amorphous In-Zn mixed oxide with a molar In-to-Zn ratio of 1:3, Zn atom (bonded to 4 O; 2.92 Å from the defect) at interstitial H (charge +1; as a hydroxyl; nearest metals Zn at 2.5 Å, In at 2.6 Å, Zn at 2.6 Å, Zn at 2.6 Å and Zn at 2.6 Å) by r²SCAN (remark: such values missed their lab check; a learned potential made the glass) -> quadrupole coupling C_Q of ⁶⁷Zn 17.8 MHz, field-gradient asymmetry η 0.66
CH2 adsorption on Si(100)-2×1 with a single H on each atom of every dimer, coverage 0.85 per nm², reacted: CH3 (with H from the surface, on Si) by ωB97M-V//r2SCAN+rVV10 (remark: not checked against measurements; other products may be lower) -> reactive adsorption energy from the gas (negative if exothermic) -5.01 eV
(111) face of TiN with a full O adlayer, one-third H-capped, occupying the positions of the missing next N layer, surface Ti atom (bonded to 3 O, and to 2 F of the adsorbate; 1.0 Å above the adsorbate-free surface's top heavy atom) beside reacted SF6 (split into F4S (with no bond to the surface) and 2 × F (on Ti)), coverage 1.08 per nm² by r2SCAN ΔSCF on r2SCAN+rVV10 geometries (remark: its lab check passed, but had no case like this; an idealized termination; other products may be lower) -> core-level Ti 2p3/2 binding-energy shift (relative to the substrate's own line) 1.76 eV, initial-state part of the Ti 2p3/2 shift (relative to the substrate's own line) 1.74 eV, final-state (screening) part of the Ti 2p3/2 shift (relative to the substrate's own line) 0.02 eV
wurtzite GaN [P63mc], interstitial F, charge -1, C3v symmetry by r²SCAN (remark: further local modes may be missing) -> mean distance from F to 3 Ga neighbours (for the defect's F) 1.979 Å, net spin moment 0 μB
the reaction AlH2Br* → AlH2* + Br* on Al-terminated γ-TiAl(110) by optB88-vdW//rev-vdW-DF2 (remark: this method puts whole depositions too far uphill; a bond is so stretched that an adsorbate may be little more than its pieces) -> reaction energy (each species adsorbed separately) 0.40 eV
the gas-phase dissociative electron attachment e⁻ + Ti(OiPr)2 → Ti(OiPr) + OiPr⁻ by ωB97M-V//ωB97X-D3(BJ) (remark: not checked against measurements; a ground state's spin is unsure) -> thermochemical threshold energy at 0 K 3.24 eV
Cu2O [Pn-3m], As on O's site by r2SCAN with HSE06 band edges (remark: this method missed its lab check on levels) -> zero phonon line (hole capture at charge -1) 1.29 eV, relaxation energy (hole capture at charge -1) 0.20 eV, mean phonon energy (hole capture at charge -1) 20 meV, classical barrier to nonradiative capture (hole capture at charge -1) 1.47 eV, emission width at 300 K (hole capture at charge -1) 0.25 eV
the reaction [CH3][N]1[SiH]2[N]([CH3])[C]12[CH3]* → cyclo[C(CH3)(NCH3)N(CH3)SiH]* on Ir(111) by RPBE//rev-vdW-DF2 (remark: a pose with a barely broken bond is lower; it probably has a faster way to split; further bonds break past the saddle; the top lies below the separated reactants or products) -> activation barrier from the adsorbed reactant 0.36 eV
a-SiO2 slab with 4.1 surface OH per nm², bis(cyclopentadienyl)dihydridomolybdenum adsorbed on a full inhibitor layer of bis(dimethylamino)dimethylsilane (bound by SiMe2(NMe2)2 + H* → SiC4H12N* + C2H7N; 2.1 per nm²), less one molecule per cell,, 1.45 nm² cell by ωB97M-V//r2SCAN+rVV10 (remark: not checked against measurements; one patch of a glass that a learned potential made; the reference layer relaxed to a lower form; the slab has a lower form) -> molecular adsorption energy (negative if bound) -0.88 eV
divanadium nitride (V2N) [P-31m, no. 162], copper interstitial by r²SCAN -> Bader charge of Cu -1.11 e, magnetic moment of Cu 0.0 μB, relaxation volume 15.3 Å³, shortest Cu-V distance 2.16 Å
gaseous AsOBr, name: bromooxoarsenic by ωB97X-D3(BJ) -> Hirshfeld charge on the As atom 0.47 e, Hirshfeld charge on the O atom -0.34 e, Hirshfeld charge on the Br atom -0.13 e
bare Ru(0001) versus methylated amorphous SiO2 (SiOCH model) with 2.8 Si-CH3 per nm² and 1.4 OH per nm², initial uptake of (ethylcyclopentadienyl)(pyrrolyl)ruthenium after the inhibitor acetylacetone (enol) (100 Pa; a layer with a one-molecule gap in each cell wherever it stays), precursor at 10 Pa by transition-state theory on r2SCAN+rVV10 (no better than guessing on published processes) (remark: this method missed its lab check on sticking probabilities; first steps on ideal surfaces, not a film's selectivity; one patch of a glass that a learned potential made; the limits are for a further step that takes 1 s or no time; the slab may have a lower form; this approach missed its lab check on selectivity; uptake on Ru(0001) is rough) -> lower limit of log10 of the uptake rate on Ru(0001) over that on SiOCH (150 °C) 12.4, lower limit of log10 of the uptake rate on Ru(0001) over that on SiOCH (250 °C) 6.8, lower limit of log10 of the uptake rate on Ru(0001) over that on SiOCH (350 °C) 3.1, upper limit of log10 of the uptake rate on Ru(0001) over that on SiOCH (150 °C) 13.9, upper limit of log10 of the uptake rate on Ru(0001) over that on SiOCH (250 °C) 11.4, upper limit of log10 of the uptake rate on Ru(0001) over that on SiOCH (350 °C) 9.6